compound & space group & case & theory & result \\
\hline
ZnAl$_{3}$As$_{3}$S & #31 & gap: own, wavelength: 589, thickness: 500 & r2SCAN meta-GGA & theoretical absorption onset relative to the band gap 0.36 eV; theoretical Kane energy at the minimum direct band gap 0.19 eV; real refractive index (589 nm) 3.00; birefringence Δn at 589 nm 0.035 \\
CuSbTeS & #156 & - & an independent-particle absorption spectrum (r2SCAN, shifted to HSE06's gap) & theoretical absorption onset relative to the band gap 0.14 eV; birefringence Δn at 589 nm 0.007; real refractive index (589 nm) 4.84 \\